Simulation summary

Ta2VC3 (I4/mmm), Sc substituting for Ta, 25% Sc by DFT (r2SCAN) → mean density of states in a window of roughly ±0.4 eV centred on E_F 0.415 states/eV per atom
ordered Mg₀.₈Cd₀.₂Ag (P4/mmm), (110) surface plane, slab thickness = 7.1 Å by r2SCAN+rVV10 (remark: doubtful: it includes the strain energy of another functional's geometry) → surface energy 1.0 J m⁻²
HfRuP (P31m), neutral P vacancy (VP) (next to 6 Hf and 3 Ru), 27-site supercell, all Δμ = 0 relative to the elemental phases by SevenNet-l3i5 (machine-learned potential) → formation enthalpy 3.2 eV
Bi₂Te₂S (R3̄m), two-dimensional structure, layer count 2 by DFT-LDA → conduction-band effective mass 0.07 m₀
hafnium germanate (Cmmm) by DFT (PBEsol) → average high-frequency dielectric constant 4.687
Pt₅InPb (P4/mmm), neutral In on the Pt site (InPt) (12-fold site), 28-site supercell, all Δμ = 0 relative to the elemental phases by DFT (PBE) → formation enthalpy -0.2 eV
TiSSe (P3m1), two-dimensional structure, layer count 2 by DFT-LDA → energy of cleavage 0.3 J m⁻²
InAlO3 (R3c), (11-20) surface, 5.2 Å film by DFT (PBEsol) → EA 4.8 eV
MgZn₂CdO₄ (Pm) by DFT (PBEsol) → bulk modulus K 114 GPa
CdZrNi2In (Cmmm) by DFT-LDA (remark: doubtful: the average over energy may be far from the value at the Fermi level itself, and can even change the other way) → mean density of states in a window of roughly ±0.4 eV centred on E_F 0.581 states/eV per atom
CoZn₃O₄ (Pm), substitutional Mg on the Zn site (MgZn) (site 3 of 3), sublattice concentration 1/12 by hybrid DFT (HSE06) → total magnetic moment per cell 0.000 Bohr magnetons, largest on-site spin moment 2.459 Bohr magnetons
ordered Mo₀.₅W₀.₅Te₂, two-dimensional structure by revPBE → work function φ 4.3 eV
scheelite zirconium germanate by HSE06@PBE → theoretical energy gap 5.9 eV
GeSc₂SeTe₃ (Imm2) by DFT (r2SCAN) (remark: doubtful: it includes the strain energy of another functional's geometry) → ΔE_f -1.0 eV atom⁻¹
TiMoAl₆ (C2/m) by PET-OMat-S (machine-learned potential) → lowest Γ-point phonon frequency excluding acoustic modes (imaginary reported as negative) 166.3 cm-1
W2CoIr3 (R-3m) by PET-OMat-S (machine-learned potential) (remark: not the ground state) → volume per atom 15 Å^3/atom
ZrTe5 (Cmcm), sheet, 2 layers by r2SCAN+D3(BJ) → work function φ 4.4 eV
TiIrO₄ (Cmmm), (010) surface plane, slab thickness = 9.7 Å by DFT (PBE) → work function φ 5.9 eV
Hf₂ZrS₄TeSe (Cm) by PBE+D3(BJ) → volume per atom 24 Å^3/atom
MnP-type chromium phosphide, (010) surface plane, slab thickness = 7.5 Å by DFT (r2SCAN) (remark: doubtful) → mean density of states in a window of roughly ±0.2 eV centred on E_F 0.948 states/eV per atom
CoPdNi₆Ge₄Si₄ (Cm) by PET-OMat-S (machine-learned potential) → volume per atom 13 Å^3/atom
ordered W₀.₈Mo₀.₂S₂ (Cm) by MACE-MPA-0+D3(BJ) (machine-learned potential) → volume per atom 18 Å^3/atom
LuInScAlO6 (R3) by SCAN → theoretical largest eigenvalue gap in the neighborhood of the Fermi level 4.148 eV, theoretical HOMO-LUMO energy gap ΔE_HL 4.148 eV
Mo₃Te₂Se₄, two-dimensional structure by PET-OMat-S (machine-learned potential) → ΔE_f -0.5 eV atom⁻¹